{"compound": "amorphous InGaZnO4 of low density (5.24 g/cm³)", "system": "H atom (of a hydroxyl; nearest O at 1.012 and 1.59 Å; its O has Ga at 1.93 Å (which has 3 O), In at 2.09 Å (5 O), In at 2.62 Å (6 O)) at interstitial H (charge -1; as a hydroxyl; nearest metals Ga at 2.5 Å, In at 2.6 Å, In at 2.8 Å, In at 2.8 Å and In at 3.1 Å)", "method": "r²SCAN", "remark": "such values missed their lab check, which had only other elements; a learned potential made the glass; metals trap two of the electrons, and in HSE06 such forms are almost never as stable as charge +1", "quadrupole coupling C_Q of ²H [MHz]": 0.168, "field-gradient asymmetry η": 0.12}